First-principles data

reaction Rh(cod)(Cp)* → Rh(cyclo[CH2CH2CHCHCH2CHCHCH])(Cp)* + H* on Rh(111) precovered with 3.8 NH per nm², 1.57 nm² cell, cod: 1,5-cyclooctadiene / rev-vdW-DF2 (remark: this method missed its lab check on clean surfaces' barriers; it binds differently on the clean surface) / TS energy shift, covered minus clean surface, gas-referenced 0.37 eV
elementary step O₂* → 2O* on Ru(101̄5) in the presence of 5.9 C₂H₅* per nm², supercell area of 1.35 nm² / optB88-vdW//rev-vdW-DF2 (remark: the same calculation in rev-vdW-DF2 missed its lab check on clean surfaces' barriers; the layer has a lower arrangement that the search missed; the layer rearranges into a higher form than its reference, and a lower one may exist; the search may have missed a lower arrangement of the layer) / TS energy shift, covered minus clean surface, gas-referenced 0.84 eV